Within DFT-r2SCAN, one absorbed water molecule (undissociated or split into a hydroxyl pair) in amorphous InGaZnO$_4$ prepared at a cooling rate of 3 K/ps (charge 0, as two hydroxyls, with O bonded to In at 2.20 Å, In at 2.29 Å, In at 2.44 Å, and O bonded to Ga at 1.91 Å, Zn at 1.98 Å) (remark: a learned potential made the glass) is found to have a harmonic wavenumber of the highest localised defect vibration (host immobilised) of 3619 cm⁻¹ and an avg. Bader charge per atom of that O of -1.28 e.